First-principles data

crystal & symmetry & case & method & remark & result & lab value \\
\hline
HCl-dosed-and-adsorbed Si(100)(2×1)-H (one H atop each dimer atom, 2.5 HCl taken up per nm²) & - & removal of one surface atom as SiHCl2(g), 1.18 nm² cell & r2SCAN+rVV10 & not checked against measurements; a rebuilt layer, which a real surface needn't reach; an upper bound & E$_{removal}$ (easiest site found, any ligands from the surface) 3.12 eV & - \\
GaN & - & boron replacing gallium neighboring the gallium vacancy, charge -3, C1 symmetry, local vibrational mode: the highest of 6 found about its light atoms, mainly a stretch of N-B & r2SCAN & the defect has a further local mode, which wasn't calculated; further local modes may be missing & Δω$_{harm}$ (¹¹B→¹⁰B at defect B) 22.5 1/cm; ν$_{harm}$(¹⁵N) − ν$_{harm}$(¹⁴N) for substitution of one N at a distance of 1.51 Å from the defect B -13.7 1/cm & - \\
Cl-covered Al(111) at a coverage of 14.5 Cl atoms/nm², starting from the clean surface & - & removal of one surface atom as AlCl3(g), 0.83 nm² cell & RPBE//r2SCAN+rVV10 & not checked against measurements; a rebuilt layer, which a real surface needn't reach; an upper bound & E$_{removal}$ (easiest site found, any ligands from the surface) -0.15 eV & - \\
Nb_Mo+V_Te defect complex in free-standing 2H-MoTe$_{2}$ single layer & - & - & HSE06 & - & equilibrium charge state at midgap -1 e; q$_{max}$ (stable charge states) 0.00 e; q$_{min}$ (stable charge states) -1 e & - \\
electron-impact dissociative attachment of TaF(OH) gas forming Ta(OH) and F⁻ & - & - & r2SCAN-D4//ωB97X-D3(BJ) & not checked against measurements; a ground state's spin is unsure & reaction threshold energy from thermochemistry at 0 K 3.79 eV & - \\
polycrystalline bcc Mo interconnect line with a 1 nm nonconducting liner & - & trench twice as deep as wide, 295 K, diffuse walls, no grain boundaries & r2SCAN + a Boltzmann-Landauer line model & not checked against measurements; some of the line model's inputs missed their lab checks & line resistance (12 nm trench width) 422 Ω/μm & - \\
electron-impact dissociative attachment of MoO$_{2}$Cl$_{2}$ gas forming MoOCl$_{2}$ and O⁻ & - & - & B2GP-PLYP-D3(BJ)//ωB97X-D3(BJ) & not checked against measurements & reaction threshold energy from thermochemistry at 0 K 5.03 eV & - \\
an isolated pair of neutral Zr and Xe atoms & - & lowest electronic state found, head-on collision, by centre-of-mass energy & scalar-relativistic MP2 & not checked against measurements & minimum approach distance at an energy of 1000 eV 0.709 angstrom; minimum approach distance at an energy of 3000 eV 0.505 angstrom & - \\
near-surface B diffusion into the Al-terminated Al$_{3}$Ta(110) slab & - & 1.4 B atoms/nm², from its most stable site up to 2.15 Å deep to that 2.15 to 5 Å deep & r2SCAN+rVV10 on rescaled rev-vdW-DF2 geometries & not checked against measurements & overall barrier height excluding zero-point energy 2.87 eV & - \\
β-Si3N4(0001) with 6.0 NH2 and 6.0 NH per nm² & - & reaction N-H* + GaMe3 → N-GaMe2* + CH4 (first ligand exchange), 1.50 nm² cell & transition-state theory on ωB97M-V//r2SCAN+rVV10 with a CCSD(T) cluster correction & r2SCAN+rVV10 missed its lab check on barriers & log10 k$_{ads}$→TS (k in s⁻¹) at 400 °C 1.7 & - \\
the gas-phase dissociation AlMe3(PH3)⁺ → AlMe2(PH3) + CH3⁺ & - & - & ωB97M-V//ωB97X-D3(BJ) & not checked against measurements & energy change on dissociation at 0 K 5.21 eV & - \\
added hydrogen atom in amorphous Pd$_{80}$Si$_{20}$ & - & mean over cells, most stable site half filled in equilibrium with ideal H2 gas & RPBE on rescaled r2SCAN geometries & the same calculation in r2SCAN missed its lab check on diffusion barriers; a learned potential made the glass & log₁₀(p/bar) of the gas at 25 °C 5.2; log₁₀(p/bar) of the gas at 100 °C 5.4; log₁₀(p/bar) of the gas at 400 °C 5.7 & - \\
R-stacked bilayer MoSe$_{2}$ sliding from the AbA BcB to the AbA CaC configuration & - & at +2% biaxial strain, sites lettered from the bottom, anions in capitals & rev-vdW-DF2 & not checked against measurements; sensitive to the choice of valence shells & interlayer adhesion energy 22.34 meV/Å^2; barrier height along the sliding path 19.08 meV per unit cell; barrier height per unit area along the sliding path 1.952 meV/Å^2; maximum lateral force per unit area during interlayer sliding 511 MPa & - \\
TiC & Fm-3m & copper replacing carbon, rich limits set by the pure elements or spontaneous vacancies, ignoring other compounds & PBEsol on r2SCAN geometries & not checked against measurements & heat of solution of bulk copper at the Ti-rich limit 2.60 eV; heat of solution of bulk copper at the C-rich limit 3.27 eV & - \\
gas-phase dissociation Ta(NtBu)F2⁻ → Ta(NtBu)F + F⁻ & - & - & ωB97M-V//ωB97X-D3(BJ) & not checked against measurements; spin-contaminated & energy change on dissociation at 0 K 4.70 eV & - \\
Ge–Ge bond cleavage in the SiGe cluster model Ge(GeH$_{3}$)(SiH$_{3}$)(OH)-GeH$_{3}$ by OH⁻ in aqueous solution & - & 3 further explicit waters, etchant at 1 mol/L, associative path & PBE0-D3(BJ)/SMD//B3LYP-D4 & this method missed its lab check; ωB97M-V's barriers for Ge and SiGe are far above those from measured etch rates & maximum Gibbs energy rise from the reactants or any minimum to a later transition state at 25 °C 81.6 kJ/mol; log₁₀(k$_{TST}$/s⁻¹) per bond (25 °C, [etchant] = 1 M) -1.5 & - \\
bare RuAl(110) & - & C atom (in CF; bonded to F, and to 2 Ru of the surface) of reacted CF2 (split into CF (on Ru) and F (on Al)), coverage 1.00 per nm² & r2SCAN on r2SCAN+rVV10 geometries & other products may be lower & Bader charge on C in the ground state -0.03 e; Bader charge on C in the core-hole state, including the charge of the hole -0.48 e; Bader electrons gained by the adsorbate upon core-hole creation (overestimates the charge transfer) 1.17 & - \\
gaseous SnF(NH2)⁺ & - & doublet, cation of: amidofluorotin & ωB97X-D3(BJ) & - & Sn–F interatomic distance 1.903 angstrom; Sn–N interatomic distance 2.355 angstrom; F–Sn–N angle 81 degrees & - \\
the 180° domain wall on (21-30) in wurtzite Al0.833Y0.167N & - & an IDB* with a kink every 2½ cells, whose step moves those kinks, one random arrangement of 216 sites & r2SCAN on r2SCAN+rVV10 geometries & not checked against measurements; a lower form on the path isn't counted & DW energy 229 mJ/m² & - \\
hexagonal Al$_{0.67}$Sc$_{0.33}$N (layered, basal planes fixed flat) with site occupancies of 2.08% Ti (cation) and 2.08% C (anion) & - & stress-free, one quasi-random Al31Sc16TiCN47 cell & r2SCAN+rVV10 & not checked against measurements & energy referenced to the wurtzite polymorph 70.7 meV per formula unit & - \\
clean (001) surface of C54-type TiSi$_{2}$ & - & reaction HfCpCl3 → HfCl3* + C5H5* (HfCpCl3 = trichloro(cyclopentadienyl)hafnium), 1.57 nm² cell & r2SCAN+rVV10 & not checked against measurements; other bonds change too; the slab has a lower form & ΔE$_{r}$ for forming the adsorbed products from the non-interacting reactants -2.99 eV & - \\
a-InGaZnO$_{4}$ model prepared by cooling at 3 K/ps & - & Ga atom (bonded to 4 O at 1.80 to 1.90 Å), defect-free, quenched sample 7 & r2SCAN & such values missed their lab check; a learned potential made the glass & ⁷¹Ga QCC (C_Q) 18.1 MHz; EFG tensor asymmetry 0.27 & - \\
a 5-atom Mo cluster on bare TiN(100) & - & lowest heaped or upright form & r2SCAN+rVV10 & the program warned about an electronic state & shortest Mo-Mo internuclear distance in the cluster 2.46 angstrom; shortest bond length to surface N 2.02 angstrom; net Bader charge of the cluster 0.33 e; μ$_{spin}$(cluster), Hirshfeld 0.0 Bohr magnetons; cluster/support interaction energy with the isolated cluster kept at its adsorbed geometry (positive for attraction) 10.22 eV & - \\
gas-phase reaction Ga(NEtMe)3 → Ga(NEtMe)2 + NEtMe & - & - & PBE0-D3(BJ) & not checked against measurements & bond dissociation enthalpy at 298 K 289.5 kJ/mol; reaction entropy change at 298 K, 1 bar 210 J/(mol K) & - \\
rutile-structured TiO$_{2}$ with 2 aluminum substituted for titanium and 1 missing oxygen atom per 8 formula units & - & lowest arrangement found, (101) film strained 50% of the way to the lattice of MoO2, space group P1, the ideal rutile cell's axes, single domain at 0 K and fixed strain & LDA & the same calculation in r2SCAN+rVV10 missed its lab check; undoped rutile TiO2 comes out much too soft & effective out-of-plane k value over ±1 MV/cm 60.6; through-thickness polarization induced by a 1 MV/cm field (polarity with the weaker response) 5.20 μC/cm2; ESD (1 MV/cm, field normal to film, stiffer sense) 2.55 J/cm³ & - \\
gas-phase dissociative ionization e⁻ + CH3C≡CH → CH2C≡CH + H⁺ + 2 e⁻ & - & parent molecule: propyne & PBE0-D3(BJ)//ωB97X-D3(BJ) & - & reaction threshold energy from thermochemistry at 0 K 17.30 eV & - \\
gas-phase dissociative ionization e⁻ + Se(NH2)(NEtMe) → Se(NH2) + NEtMe⁺ (rearranged) + 2 e⁻ & - & - & PBE0-D3(BJ)//ωB97X-D3(BJ) & not checked against measurements & reaction threshold energy from thermochemistry at 0 K 7.11 eV & - \\
clean InP(001)-2×4 with mixed dimers & - & reaction GaCl3(g) → GaCl2* + Cl* (dissociative adsorption; GaCl2 goes to the P atom and Cl to the In atom) at the two atoms of one dimer (bare In and bare P), 2.77 nm² cell & RPBE//r2SCAN+rVV10 & not checked against measurements & binding energy before reaction (negative if bound) -1.31 eV; energy of reaction, from isolated reactants to product -0.96 eV & - \\
Ir(111) with one fcc-bound O atom per four top-layer Ir atoms (2×2 periodicity) & - & C atom (in C9H15Pt; bonded to 3 H and Pt; 4.0 Å above the adsorbate-free surface's top heavy atom; one of 2 alike) of the adsorbed product of the step Pt(MeCp)Me3 → C9H15Pt* + H* (Pt(MeCp)Me3 dissociates at a C-H bond of the ring's methyl), coverage 0.98 per nm² & r2SCAN on r2SCAN+rVV10 geometries & the product may have lower forms & Bader charge on C in the ground state -0.07 e & - \\
one Pt atom on free-standing pristine monolayer GaSe & - & - & rev-vdW-DF2 on r2SCAN+rVV10 geometries & not checked against measurements; a trap on the path costs more to leave & penetration barrier through the sheet from the landing site 0.48 eV & - \\
gaseous Ni(CO)(N2) & - & name: carbonyl(dinitrogen)nickel & B2GP-PLYP-D3(BJ)//ωB97X-D3(BJ) & not checked against measurements; the double hybrid and the other functionals disagree & vertical IP 8.86 eV; adiabatic IE 8.73 eV & - \\
Pd$_{2}$In$_{3}$ & P-3m1 & - & PBEsol & - & lattice parameter a 4.5353 angstrom; unit-cell edge length c 5.5045 angstrom & a = 4.53, c = 5.5 Å (D5_13 type) \\